According to r2SCAN+rVV10, an orthorhombic Ti3B4 (001)/SiO2 (001) (P41212) junction has a shortest distance across the interface of 1.97 angstrom.

According to r2SCAN, EuSi2 on Ge(110) has an interfacial energy γ of 0.24 J m-2.

According to r2SCAN, Sb_Si substitutional defect at the Si(001)-SiO2 interface, graded-interface model (1.69×10¹⁴/cm²) (remark: a nearly equal site gives another shift; an idealized interface; this method failed its lab check) has an interfacial segregation energy (Si bulk reference) of 0.06 eV.

At the r2SCAN+rVV10 level, Fm-3m ErSb(100) on P63/m Ba4Ta2O9(0001) (remark: this method failed a lab check: work of separation) shows a W_sep of 0.21 J m-2.